r²SCAN gives the molybdenum tungsten vanadium oxide MoWV2O8 in #1 a calculated density of 6.787 g/cm3, a mean nearest-neighbor separation of 1.911 Å, a unit cell dimension a of 4.734 Å, a unit-cell edge length b of 5.465 Å, a c-axis lattice parameter of 5.501 Å and an avg. distance from W to its 6 NNs of 1.970 Å.
RPBE predicts that a thin (100)-oriented layer of titanium niobium oxide TiNbO4 (~10 Å thick ({110} of the parent tetragonal lattice), outermost O replaced by S) has an electronic density of states near the Fermi level (within about 0.2 eV) of 0.477 states/eV per atom, a spin polarization near EF of 23.64 % and a largest atomic spin magnetic moment of 0.532 μ_B.
SevenNet-0 (machine-learned potential) predicts that Bi4SeTe2 in #166 has a B0 of 25 GPa.
PET-MAD-S 1.6 (machine-learned potential) predicts that a (110)-oriented surface of scandium aluminum nitride ScAlN2 in #123 (8.7 Å thick layer) has a surface energy per unit area of 1.24 J m-2.
PBE gives the anti-CdI2-type dititanium oxide (11-20) surface (8.9 Å thick layer) an electronic density of states near the Fermi level (within about 0.2 eV) of 0.793 states/eV per atom.
PBEsol gives In substituting for Si (next to 4 Si) in SnSi3 in P-6m2 (1 in 24) (remark: doubtful: it includes the strain energy of another functional's geometry) an energy of substitution of 0.55 eV.
PBEsol predicts that a (100)-oriented surface of Cd2Al5 intermetallic in #139 (7.4 Å thick layer) has a work function Φ of 4.04 eV.
PBEsol predicts that a P dopant on an As site (next to 1 Ga and 3 In) in CuPt-ordered As2GaIn in #160 (1 out of 14) has a calculated occupied-unoccupied gap of 0.000 eV.
PBEsol predicts that a (010)-oriented surface of hafnium platinum silicide HfPtSi2 in #31 (5.7 Å thick layer) has a surface energy per unit area of 1.74 J m-2.
SevenNet-l3i5 (machine-learned potential) gives the (11-20) surface of InAlO3 in R3c (10.2 Å film) a surface energy per unit area of 1.19 J m-2.
PBE+D3(BJ) gives an ultrathin sheet of hafnium titanium tin sulfide Hf2TiSnS8 in #6 (2-layer) a calculated smallest valence-to-conduction band gap at the same k-point of 0.816 eV.
PBEsol predicts that FePd in P63/mmc has a unit cell dimension a of 2.673 Å and a c-axis lattice parameter of 8.560 Å.